Simulation summary

At the rev-vdW-DF2 level, interstitial B in the Al(111) subsurface (2.0 B atoms/nm², most stable site up to 2.15 Å deep) (remark: this method missed its lab check on pure metals; reference state: a whole plane shifted sideways, so it may depend on the slab's size) shows an energy relative to B on the surface of -0.18 eV.